Computed values

Formula	Space group	Case	Method	Result
ReSSe	-	two-dimensional crystal	WC	mean density of states in a window of roughly ±0.2 eV centred on EF 0.670 states/eV per atom; average two-dimensional elastic modulus E2D 97.27 N/m
Ni6SbS2	I4mm	-	PW91	mean density of states in a window of roughly ±0.2 eV centred on EF 0.808 states/eV per atom
ordered Zr0.5Ti0.5SeTe	P2/m, monoclinic	(001)-plane biaxial strain: -1.6%	PBE+D3(BJ)	mean density of states in a window of roughly ±0.2 eV centred on EF 0.306 states/eV per atom; energy difference ΔE with respect to the unstrained lattice 4.081 meV per atom; mean in-plane stress (negative in compression) -1.416 GPa
Ge2Ni2Pt3Si3	Cmmm, orthorhombic	under 8 GPa	LDA	mean density of states in a window of roughly ±0.2 eV centred on EF 0.415 states/eV per atom
AsO6Pb2Ti	Fm-3m, cubic	under 4 GPa	r2SCAN	mean density of states in a window of roughly ±0.2 eV centred on EF 0.146 states/eV per atom
AlIn2O6Sc	P4/mmm, tetragonal	under 10 GPa	PBEsol	mean density of states in a window of roughly ±0.2 eV centred on EF 0.304 states/eV per atom
Fe2PCl	P3m1	on the lattice of Co2PCl	PBEsol	mean density of states in a window of roughly ±0.2 eV centred on EF 0.762 states/eV per atom; electron spin polarization in an energy window around EF -67.28 %; largest atomic spin magnetic moment 2.808 μ_B
PdS2Te2Zr	P2/m, monoclinic	-	r2SCAN	mean density of states in a window of roughly ±0.2 eV centred on EF 0.237 states/eV per atom